Calculated properties

Crystal, Symmetry, System, Method, Average outward breathing displacement of the defect's nearest neighbours [Å], Largest displacement of a host atom [Å]
trigonal PbRu2O6, "P-31m, #162", "neutral lead antisite on the ruthenium site, 27-atom supercell", r2SCAN meta-GGA, 0.234, 0.241
Sr2Ir3PtGa4, P-4m2, "neutral Pt-on-Ir antisite (4-fold site), 30-atom cell", r2SCAN meta-GGA, 0.045, 0.047
orthorhombic SrAgIn2, "Cmcm, #63", "neutral silver antisite on the indium site, 32-atom supercell", r2SCAN meta-GGA, -0.036, 0.079
orthorhombic Mg2Au, "Pnma, #62", "neutral magnesium vacancy defect (site 1 of 2), 24-atom supercell", r2SCAN meta-GGA, -0.057, 0.513